formula & symmetry & theory & result \\
\hline
orthorhombic BaTm₂NiO₅ & Immm, no. 71 & r²SCAN & average spin moment per Ni atom including induced moments 1.9 Bohr magnetons \\
tetragonal C₈H₈Cl₂CoN₄ & I4₁22, no. 98 & HSE06 & theoretical E_g (direct) 3.68 eV \\
hexagonal MnAl₅ & P-62m, no. 189 & r2SCAN + spin-orbit coupling & anisotropy constant K 0.067 MJ/m³; magnetic anisotropy energy (MAE) 0.037 meV per magnetic atom \\
orthorhombic Na₂LiCdCl₅ & Cmc2₁, no. 36 & r²SCAN & energy offset between the first and second valence bands 0.00 eV \\
tetragonal TaMnRh₆ & P4/mmm, no. 123 & r²SCAN & d(log moment)/d(log volume) 0.67; bulk modulus 248 GPa \\
TbOsGa3 & Pm-3m & r²SCAN & ⟨V_Bader⟩(Tb) 16.0 Å³; ⟨V_Bader⟩(Os) 22.1 Å³; ⟨V_Bader⟩(Ga) 16.4 Å³ \\
monoclinic CePtBr₆ & C2/m, no. 12 & r2SCAN+rVV10 & hole effective mass at 6° from [10−1] 0.80 m0; hole effective mass at 3° from [101] 5.4 m0 \\
Ga2SnTe & I-42d & r2SCAN+rVV10 & first-order pressure coefficient of the electronic gap 133 meV/GPa; theoretical band-gap deformation potential dE_g/d ln V -6.23 eV; theoretical hydrostatic deformation potential of the lowest direct gap (dE/d ln V) -6.23 eV; bulk modulus 46.7 GPa \\
orthorhombic BaSrCuGeSi₂ & Fmmm, no. 69 & r²SCAN & average Ba Bader charge 1.21 e; average Sr Bader charge 1.40 e; average Cu Bader charge -0.42 e; average Ge Bader charge -0.92 e; average Si Bader charge -0.63 e \\
cubic Rb₂CuAsCl₆ & Fm-3m, no. 225 & r2SCAN+rVV10 & energy offset between the first and second valence bands 0.47 eV \\
rhombohedral Ba₂Pd₇ & R-3m, no. 166 & r²SCAN & d_NN(Pd–Pd) 2.70 Å; first-neighbor distance r(Ba–Pd) 3.19 Å \\
tetragonal MgPt₄In₃ & I4/mmm, no. 139 & r²SCAN & occupation n_5d per Pt atom 9.2; occupied Pt 5d band centre relative to E_F -3.52 eV; occupation n_5s per In atom 1.1; occupied In 5s band centre relative to E_F -7.11 eV; occupation n_5p per In atom 2.3; occupied In 5p band centre relative to E_F -4.54 eV \\